A Cd_Li center in rhombohedral Li1 O6 Sr3 Ta1 (R-3c) (site fraction 1/4) was studied in r2SCAN, where its lattice parameter a equals 9.809 Å, its c lattice constant equals 11.46 Å, its mean distance between the dopant and its 6 nearest neighbours equals 2.483 Å and its volume change per atom equals 2.485 %.
A Mg_Cu center in monoclinic Cu2 Ge1 S3 Te1 Zn1 (Cm) (site fraction 1/8) was studied in r2SCAN, where its lattice parameter a equals 7.824 Å, its unit cell dimension b equals 7.774 Å, its c lattice constant equals 6.749 Å, its mean distance between the dopant and its 4 nearest neighbours equals 2.515 Å and its volume change per atom equals 2.714 %.
An Au_W center in α-WC (site fraction 1/18) was studied in r2SCAN, where its lattice parameter a equals 2.925 Å, its c lattice constant equals 2.837 Å, its mean distance between the dopant and its 6 nearest neighbours equals 2.350 Å and its volume change per atom equals 0.899 %.
Within r2SCAN, Pt substituting for Ir (site 1 of 2) in Hf2Ir2CoNiAl2 (P-4m2) (1 in 8) (remark: doubtful) is found to have a lattice parameter a of 4.377 Å, a c lattice constant of 6.230 Å, a mean distance between the dopant and its 8 nearest neighbours of 2.704 Å and a volume change per atom of 0.459 %.
rhombohedral Ti1 W1 (R3) was studied in r2SCAN, where its lattice parameter a equals 7.165 Å and its c lattice constant equals 8.778 Å.
Pt-site vanadium (site 2 of 2) in triclinic Hf2 Pt2 Se3 Te5 (P1) (site fraction 1/4) was studied in r2SCAN+rVV10, where its lattice parameter a equals 3.864 Å, its unit cell dimension b equals 6.682 Å, its c lattice constant equals 12.89 Å, its mean distance between the dopant and its 6 nearest neighbours equals 2.650 Å and its volume change per atom equals 0.188 %.
An In_Ga center (site 2 of 2) in triclinic Ga2 Mn1 S2 Se2 (P1) (site fraction 1/10) was studied in r2SCAN, where its lattice parameter a equals 5.596 Å, its unit cell dimension b equals 5.628 Å, its c lattice constant equals 6.578 Å, its mean distance between the dopant and its 4 nearest neighbours equals 2.530 Å and its volume change per atom equals 1.579 %.
Within r2SCAN, tetragonal Mg1 Pd2 Y3 (P4/mmm) is found to have a lattice parameter a of 3.547 Å, a c lattice constant of 11.25 Å, a volumetric mass density of 5.908 g/cm3, a mean nearest-neighbor separation of 3.064 Å and an average nearest-neighbor distance around Mg (CN = 14) of 3.482 Å.
Within r2SCAN, orthorhombic Ag1 O3 Pd1 (Cmmm) is found to have a lattice parameter a of 7.267 Å, a unit cell dimension b of 10.45 Å and a c lattice constant of 3.099 Å.
Within r2SCAN, hexagonal Al1 In3 O6 (P-6m2) is found to have a lattice parameter a of 3.416 Å and a c lattice constant of 12.08 Å.
Within r2SCAN, a Sn_Sb center in orthorhombic Al2 Sb1 Zr5 (Fmmm) (site fraction 1/4) is found to have a lattice parameter a of 10.39 Å, a unit cell dimension b of 10.40 Å, a c lattice constant of 12.58 Å, a mean distance between the dopant and its 10 nearest neighbours of 3.053 Å and a volume change per atom of 0.219 %.
Within r2SCAN, an Ir_Fe center in quadruple perovskite YFe4Cu3O12 (Im-3) (site fraction 1/8) is found to have a lattice parameter a of 7.315 Å, a mean distance between the dopant and its 6 nearest neighbours of 1.965 Å and a volume change per atom of 1.393 %.